Calculated properties

According to DFT-r2SCAN, a Mg-for-Si substitution (site 2 of 7) in Si₇C in Pm, no. 6 (1/28 substitution) has a substitution energy E_sub of 1.23 eV.